Calculated properties

Task: estimate the ωB97M-V//ωB97X-D3(BJ) result for gaseous TaOI2⁺ (cation of: diiodooxotantalum).
Answer: ground-state spin multiplicity 1

Task: estimate the ωB97M-V//r2SCAN+rVV10 result for SiCl₂/Si(100)-(2×1)-Cl (one Cl bonded to each dimer atom) (coverage 0.85 per nm², intact) (remark: not checked against measurements; at best metastable, as a reacted form is lower in r2SCAN+rVV10).
Answer: adsorption energy (negative if bound) -0.31 eV

Task: estimate the r2SCAN+rVV10 result for the etch step (*N)3SiF + CHF3(g) → (*N)2SiF2 + *N(CHF2) (CHF3 breaking the Si-N back bond) on amorphous Si₃N₄ with surface concentrations [F] = 4.3 nm⁻² and [NH] = 4.3 nm⁻² (at the Si that starts bonded to F at 1.58, N at 1.73, N at 1.77 and N at 1.80 Å, whose 1.73 Å bond breaks, 1.16 nm² cell) (remark: its edge-sharing tetrahedra may be unusually reactive; one patch of a glass that a learned potential made; one site of one small amorphous model; the surface is metastable, as it has a lower form).
Answer: computed gap of the thin slab with its surface states (with the products adsorbed) 3.94 eV

Task: estimate the CCSD(T)//ωB97X-D3(BJ) result for dissociative electron ionisation of an isolated PF₂Cl molecule into PF₂⁺, atomic chlorine and 2 outgoing electrons (remark: not checked against measurements).
Answer: thermochemical threshold energy at 0 K 12.48 eV

Q: What does RPBE ΔSCF on r2SCAN+rVV10 geometries give for a surface Ir atom (bonded to O and 9 Ir, and to Zn of the adsorbate; 1.2 Å below the adsorbate-free surface's top heavy atom; one of 3 alike) beside reacted ZnMe2 (split into CH3Zn (on Ir) and CH3 (on Ir)) on Ir(111)-(2×2) with 0.25 ML of O in fcc sites (coverage 0.98 per nm²) (remark: its lab check passed, but had no case like this; other products may be lower)?
A: The core-level Ir 4f7/2 binding energy (from the Fermi level, calibrated to one measured line) is 60.65 eV and the core-level Ir 4f7/2 binding-energy shift (relative to the substrate's own line) is -0.16 eV.

Q: What does r2SCAN+rVV10 give for the reaction In* + 3 F* + 2 Hhfac(g) → In vacancy + InF(hfac)2(g) + 2 HF(g) at a top In atom (originally bonded to 6 F) on InF₃ surface with (01-12) orientation (1.17 nm² cell) (remark: this method missed its lab check on which materials etch)?
A: The overall reaction energy per atom removed is 3.72 eV.

Task: estimate the r2SCAN+rVV10 result for the reaction HF(g) → F(surface) + 1/2 H2(g) on Cu(111) slab, initially bare, with F surface coverage of 27.3 atoms per square nanometre (0.66 nm² cell) (remark: this method missed its lab check; a rebuilt layer, which a real surface needn't reach).
Answer: mean reaction energy (from zero up to this coverage) -0.02 eV

Q: What does transition-state theory on optB88-vdW//r2SCAN+rVV10 give for the reaction Ru(dmbd)(CO)3 → Ru(dmbd)(CO)2* + CO* (Ru(dmbd)(CO)3 = tricarbonyl(2,3-dimethylbutadiene)ruthenium) at a full inhibitor layer of trimethoxy(propyl)silane (bound by Si(nPr)(OMe)3 → SiC5H13O2* + CH3O*; 1.7 per nm²) on clean TiN (100) facet (1.78 nm² cell, gas at 10 Pa) (remark: not checked against measurements; an unconfirmed saddle; with estimated vibrations)?
A: The log10 of the reverse rate constant in s⁻¹ (250 °C) is 6.6.

Task: estimate the CCSD(T)//ωB97X-D3(BJ) result for the gas-phase dissociative electron attachment e⁻ + ReO2F2 → ReOF2⁻ + O (remark: not checked against measurements; a large triples correction; a ground state's spin is unsure).
Answer: thermochemical threshold energy at 0 K 3.98 eV

Task: estimate the r2SCAN on HSE06 geometries result for Re replacing Si (Re_Si) in α-quartz SiO₂ (space group P3₂21, No. 154) (charge -1, spin 2, about C2 symmetry, nucleus: Si with 4 O at 1.58 to 1.63 Å, 3.18 Å from the atom with the most spin, mean of 2 alike) (remark: the ground state is unsure; the isotropic part lacks core polarization).
Answer: isotropic ²⁹Si hyperfine coupling a -6.95 MHz and axial ²⁹Si hyperfine coupling b (A∥ = a + 2b) -0.71 MHz

Q: What does r2SCAN give for an interstitial H atom (Hᵢ) in zinc-blende BN (charge -1)?
A: The distance from H to N (the 4th to 6th nearest N) is 1.87 Å and the stretching force constant between H and N (the 4th to 6th nearest N) is 6.1 eV/Å².

Task: estimate the r2SCAN-D4//ωB97X-D3(BJ) result for the gas-phase dissociative electron attachment e⁻ + ZrCl3(OtBu) → ZrCl2(OtBu)⁻ + Cl (remark: not checked against measurements).
Answer: thermochemical threshold energy at 0 K 4.32 eV

Q: What does CCSD(T)//ωB97X-D3(BJ) give for electron-impact dissociative attachment of OsO₃F gas forming OsO₂F and O⁻ (remark: not checked against measurements; some of this molecule's thresholds have a large triples correction)?
A: The thermochemical threshold energy at 0 K is 2.38 eV.

Task: estimate the ωB97X-D3(BJ) result for gaseous Co(SiH3)(CO)3⁺ (doublet, cation of: tricarbonyl(silyl)cobalt).
Answer: lowest Hirshfeld spin population on one carbonyl ligand -0.03 and highest Hirshfeld spin population on one carbonyl ligand -0.01

Q: What does ωB97M-V/SMD//B3LYP-D4 give for the aqueous oxidation of the Si-Si bond of SiH2(OH)-SiH2PH2 (a cluster model of phosphorus-doped silicon) by H2O2 (3 further explicit waters, etchant at 1 mol/L, an alternative to the lowest path found, multistep oxidation) (remark: this method missed its lab check)?
A: The Gibbs energy barrier at 25 °C (largest rise from the reactants or any minimum reached first) is 104.3 kJ/mol.

Task: estimate the HSE06 result for N occupying the oxygen site in amorphous 2:2:1 In-Ga-Zn oxide (mean over 3 sites with 2 In + 1 Ga around the replaced O) (remark: a learned potential made the glass; not checked against measurements, and a related check on crystals missed).
Answer: transition level above valence band (+1/-1) 1.81 eV

Q: What does r2SCAN give for an O atom (bonded to 2 In and 1 Ga; 3.99 Å from the defect) at interstitial H (charge -1; as H on metal; nearest metals In at 1.8 Å, Zn at 2.7 Å, Zn at 2.7 Å, Ga at 2.9 Å and Ga at 3.3 Å) in low-density a-InGaZnO₄ (ρ = 5.24 g/cm³) (remark: such values missed their lab check; a learned potential made the glass; usually not the lowest form at this charge)?
A: The quadrupole coupling C_Q of ¹⁷O is 4.09 MHz and the field-gradient asymmetry η is 0.25.

Q: What does transition-state theory on optB88-vdW//r2SCAN+rVV10 give for the reaction O-H* + Hf(NMe2)4 → O-Hf(NMe2)3* + HNMe2 (Hf(NMe2)4 = tetrakis(dimethylamido)hafnium) at a full inhibitor layer of 3-hexyne (bound by hexyne + H* → C6H11*; 2.5 per nm²), less one molecule per cell, on amorphous HfO₂ surface with an OH density of 6.7 nm⁻² (1.19 nm² cell, gas at 10 Pa) (remark: not checked against measurements; one patch of a glass that a learned potential made; with estimated vibrations)?
A: The Arrhenius activation energy of the reaction from the adsorbed state (250 °C) is 0.26 eV, the log10 of the rate constant of the reaction from the adsorbed state in s⁻¹ (250 °C) is 5.6, the log10 of the reverse rate constant in s⁻¹ (250 °C) is 5.4 and the log10 of the reaction probability per collision (250 °C) is -1.9.

Task: estimate the r2SCAN+rVV10 result for cubic zinc-blende GaN with 16.7% of the cations substituted by Mg and 16.7% by Hf (stress-free, one quasi-random Ga32Mg8Hf8N48 cell).
Answer: effective coordination number of N 3.9 and mean bond length of N 1.986 Å

Task: estimate the r2SCAN+rVV10 result for 1,2,4-triazole adsorbed on bare Cu2O(111) (coverage 0.81 per nm², intact).
Answer: net Bader charge on the adsorbate 0.08 e and vacuum level shift on adsorption -0.30 eV

Task: estimate the a collision-limit estimate on CCSD(T)//PBE0-D3(BJ) result for the gas-phase reaction BBr3(NH2Me) → BBr3 + MeNH2 (remark: not checked against measurements).
Answer: log10 of an upper bound on the high-pressure rate constant in s⁻¹ (200 °C) 3.0, log10 of an upper bound on the high-pressure rate constant in s⁻¹ (300 °C) 5.7 and log10 of an upper bound on the high-pressure rate constant in s⁻¹ (400 °C) 7.6

Task: estimate the r2SCAN+rVV10 result for pseudomorphic gold on a single layer of WSe₂ (2 monolayers).
Answer: work function 4.73 eV, shortest distance from the first layer to substrate Se 2.54 Å, Bader charge per atom of the first layer 0.02 e, magnitude of the top layer's Hirshfeld spin moment per atom 0.00 μB and top layer's d-band centre relative to the Fermi level -3.46 eV

Q: What does ωB97M-V//ωB97X-D3(BJ) give for the gas-phase dissociation SnMe2(OMe)2⁺ → SnMe(OMe)2⁺ + CH3 (remark: not checked against measurements)?
A: The dissociation energy at 0 K is 1.22 eV.

Q: What does HSE06 ΔSCF on r2SCAN geometries give for an In atom (neighbours O at 2.03, 2.05, 2.15, 2.20 and 2.22 Å; nearest metal In at 3.12 Å; 2.31 Å from the defect) at an O vacancy (charge +2; the missing O was bonded to 4 In; nearest metals In at 1.9 Å, In at 2.3 Å, In at 2.6 Å, In at 2.8 Å and In at 3.0 Å) in amorphous In2O3 (remark: not checked against measurements; a learned potential made the glass; without the cell's charged background, about 0.2 eV higher per unit of positive charge)?
A: The core-level In 3d binding-energy shift (relative to its element's mean in the defect-free film) is 0.50 eV.